| compound | system | functional | remark | density of electronic states g(E) within roughly 0.4 eV on either side of the Fermi level [states/eV per atom] | electron spin polarization in an energy window around EF [%] |
|---|---|---|---|---|---|
| diamond cubic Sn | Mo on a lattice site, substitution level 1/32 | HSE12 | doubtful: the average over energy may be far from the value at the Fermi level itself, and can even change the other way | 0.049 | 59.38 |